Task: estimate the DFT (r2SCAN) result for teepleite (BClH₄Na₂O₄) (temperature: 300 K).
Answer: four phonon percent of heat carrying phonons scattering 16 and tunnelling percent of conductivity 14

Q: What does DFT (r2SCAN) give for potassium magnesium ruthenium hydride (K₂MgRuH₆) in P3̄m1 (temperature: 300 K)?
A: The four phonon percent of heat carrying phonons scattering is 16 and the tunnelling percent of conductivity is 2.

Q: What does DFT (r2SCAN) give for Sr2ZnRhO6 in P21/c (at 300 K)?
A: The four phonon percent of heat carrying phonons scattering is 11 and the tunnelling percent of conductivity is 23.

Q: What does DFT (r2SCAN) give for Cd4Al6O12S in I-43m (at 300 K)?
A: The four phonon percent of heat carrying phonons scattering is 7 and the tunnelling percent of conductivity is 3.

Q: What does DFT (r2SCAN) give for CdK₂O₇P₂ in C2/c (temperature: 300 K)?
A: The four phonon percent of heat carrying phonons scattering is 15 and the tunnelling percent of conductivity is 24.

Task: estimate the DFT (r2SCAN) result for Cs2LiNd(BO3)2 in Pbcm (at 300 K).
Answer: four phonon percent of heat carrying phonons scattering 12 and tunnelling percent of conductivity 26

Task: estimate the DFT (r2SCAN) result for HO₅PrS in P2₁/c (temperature: 300 K).
Answer: four phonon percent of heat carrying phonons scattering 8 and tunnelling percent of conductivity 13

Task: estimate the r²SCAN+rVV10 result for dehydroxylated pyrophyllite (Al2Si4O11) in P-1 (at 300 K).
Answer: four phonon percent of heat carrying phonons scattering 13 and tunnelling percent of conductivity 6

Q: What does DFT (r2SCAN) give for LuNbO4 in C2/m (at 300 K)?
A: The four phonon percent of heat carrying phonons scattering is 14 and the tunnelling percent of conductivity is 8.

Task: estimate the DFT (r2SCAN) result for KBaPO4 in Pnma (at 300 K).
Answer: four phonon percent of heat carrying phonons scattering 11 and tunnelling percent of conductivity 21

Q: What does DFT (r2SCAN) give for sodium copper carbide (NaCuC₂) in P4/mmm (temperature: 300 K)?
A: The four phonon percent of heat carrying phonons scattering is 10 and the tunnelling percent of conductivity is 1.

Q: What does r²SCAN+U give for KV(SO4)2 in C2/m (at 300 K)?
A: The four phonon percent of heat carrying phonons scattering is 14 and the tunnelling percent of conductivity is 15.

Q: What does DFT (r2SCAN) give for Na5Ho4Si4O16F in I-4 (at 300 K)?
A: The four phonon percent of heat carrying phonons scattering is 14.

Task: estimate the DFT (r2SCAN) result for manganese ferrocyanide in P3̄1m (temperature: 300 K).
Answer: four phonon percent of heat carrying phonons scattering 10 and tunnelling percent of conductivity 7

Q: What does DFT (r2SCAN) give for cesium indium pyrophosphate in P2₁/c (temperature: 300 K)?
A: The four phonon percent of heat carrying phonons scattering is 13 and the tunnelling percent of conductivity is 39.

Task: estimate the DFT (r2SCAN) result for RbAlSiO4 in Pna21 (at 300 K).
Answer: four phonon percent of heat carrying phonons scattering 13 and tunnelling percent of conductivity 24

Q: What does DFT (r2SCAN) give for BaZr4(PO4)6 in R-3 (at 300 K)?
A: The four phonon percent of heat carrying phonons scattering is 17 and the tunnelling percent of conductivity is 42.

Q: What does DFT (r2SCAN) give for monoclinic BaCO3 in P21/m (at 300 K)?
A: The four phonon percent of heat carrying phonons scattering is 11 and the tunnelling percent of conductivity is 6.

Q: What does DFT (r2SCAN) give for NbO₁₂P₃Zr in R3c (temperature: 300 K)?
A: The four phonon percent of heat carrying phonons scattering is 17 and the tunnelling percent of conductivity is 41.

Task: estimate the DFT (r2SCAN) result for Cs3(B12H12)Cl in R-3m (at 300 K).
Answer: four phonon percent of heat carrying phonons scattering 16 and tunnelling percent of conductivity 14

Q: What does r²SCAN+U give for NiMnP2O7 in C2 (at 300 K)?
A: The four phonon percent of heat carrying phonons scattering is 36.

Task: estimate the r²SCAN+U result for iron orthosilicate in R3̄ (temperature: 600 K).
Answer: four phonon percent of heat carrying phonons scattering 8 and tunnelling percent of conductivity 16

Task: estimate the DFT (r2SCAN) result for SrB12H12 in P31c (at 600 K).
Answer: four phonon percent of heat carrying phonons scattering 15 and tunnelling percent of conductivity 24

Task: estimate the DFT (r2SCAN) result for B₄CaF₂O₆ in P1̄ (temperature: 300 K).
Answer: four phonon percent of heat carrying phonons scattering 11 and tunnelling percent of conductivity 16

Q: What does r²SCAN+rVV10 give for AuF₆Si in P1̄ (temperature: 300 K)?
A: The four phonon percent of heat carrying phonons scattering is 13 and the tunnelling percent of conductivity is 6.

Task: estimate the DFT (r2SCAN) result for CoZr6Cl15 in Im-3m (at 600 K).
Answer: four phonon percent of heat carrying phonons scattering 17 and tunnelling percent of conductivity 22

Q: What does DFT (r2SCAN) give for O₁₄S₂Sm₂Te₂Zn in P1̄ (temperature: 300 K)?
A: The four phonon percent of heat carrying phonons scattering is 7 and the tunnelling percent of conductivity is 12.

Task: estimate the DFT (r2SCAN) result for La2CrO6 in C2/c (at 300 K).
Answer: four phonon percent of heat carrying phonons scattering 12 and tunnelling percent of conductivity 14

Q: What does DFT (r2SCAN) give for calcium sulfate in P6₄22 (temperature: 300 K)?
A: The four phonon percent of heat carrying phonons scattering is 11 and the tunnelling percent of conductivity is 14.

Task: estimate the DFT (r2SCAN) result for clinohedrite (CaZnSiO₄·H₂O) (temperature: 600 K).
Answer: four phonon percent of heat carrying phonons scattering 8 and tunnelling percent of conductivity 26

Q: What does r²SCAN+U give for chromium potassium sulfate in P3̄ (temperature: 300 K)?
A: The four phonon percent of heat carrying phonons scattering is 17 and the tunnelling percent of conductivity is 11.

Q: What does DFT (r2SCAN) give for SrSO4 in P6422 (at 600 K)?
A: The four phonon percent of heat carrying phonons scattering is 16 and the tunnelling percent of conductivity is 23.